Computed values

According to rMS-RPBEl, Cu substituting for Ni in B20 NiSi [P213] (1 in 16) (remark: doubtful: it includes the strain energy of another functional's geometry) has a substitution energy of 1.59 eV.
According to MS-B86bl, V_P^0 in In4PAs2Sb [P-4m2] (32-atom cell, chemical potentials of the pure elements) (remark: doubtful: it includes the strain energy of another functional's geometry) has a defect formation energy of 2.32 eV.
According to r²SCAN+rVV10, a (100)-oriented LiFeO3 surface [Pnna] (film thickness 9.5 Å) (remark: not the ground state) has an electron affinity of 6.85 eV.
At the HSE06 level, Pb2Si4CGe5 [R3] shows a density of states within about 0.4 eV of the Fermi level of 0.229 states/eV per atom.
At the PBEsol level, Mg5Au4Ge [P4/mmm] shows a bulk modulus of 84 GPa.
At the PBEsol level, V_As^0 (site 2 of 3) in Ga2Al4As3Sb3 [Pm] (24-atom supercell) (remark: doubtful) shows a net spin moment of the cell of 0.235 μB and a largest spin moment on one atom of 0.019 μB.
At the PET-OMat-S (machine-learned potential) level, Mn2Fe3Ge3 [R-3m] shows a volume of 11.7 Å³/atom.
At the r²SCAN level, Cl_O in fluorite plutonium(IV) oxide (1 of 16 replaced) (remark: doubtful: it includes the strain energy of another functional's geometry) shows a substitution energy of 4.08 eV.
According to PBEsol, O_F in Hg3S2F2 [I213] (with 6.25% oxygen) has a net spin moment of the cell of 1 μB and a largest spin moment on one atom of 0.425 μB.
At the PBEsol level, BaSrBiAt [R3m] shows an elastic constant C13 of 15.54 GPa, an elastic constant C33 of 27.65 GPa, an elastic constant C44 of 14.50 GPa, a Poisson's ratio (Hill average) of 0.268, a longitudinal speed of sound in a polycrystal of 2.482 km/s and a transverse speed of sound in a polycrystal of 1.398 km/s.
At the rev-vdW-DF2 level, Sc2CS [P63/mmc] shows a calculated band gap of 0.00 eV.
According to SevenNet-l3i5 (machine-learned potential), UPO4Cl [Cmcm] has an energy of formation of -2.50 eV/atom.